First-principles data

compound  system  theory  Ge-H distance (breaking bond) [Å]  Ge-H Mayer bond order (breaking bond)  Al-Cl distance (breaking bond) [Å]  Al-Cl Mayer bond order (breaking bond)  Ge-Cl distance (forming bond) [Å]  Ge-Cl Mayer bond order (forming bond)
transition state for gas-phase ligand exchange between GeH₄ and Al(CH₃)₂Cl to give GeH₃Cl and AlH(CH₃)₂  on the singlet potential energy surface  ωB97X-D3(BJ)  1.87  0.38  2.30  0.61  2.42  0.54